First-principles data

We ran DD-RSH-CAM on substitutional Ga on the Si site in alpha-Si₃N₄ (on the 6c site with 4 N neighbours at a mean 1.73 Å) (remark: this charge state isn't settled) and found that its Ga–N nearest-neighbour bond length for charge +1 is 1.82 angstrom, its Δr(Ga) from the lattice site, q = +1 is 0.07 angstrom, its Ga–N nearest-neighbour bond length for charge 0 is 1.84 angstrom, its Δr(Ga) from the lattice site, q = 0 is 0.09 angstrom, its Ga–N nearest-neighbour bond length for charge -1 is 1.86 angstrom and its Δr(Ga) from the lattice site, q = -1 is 0.03 angstrom.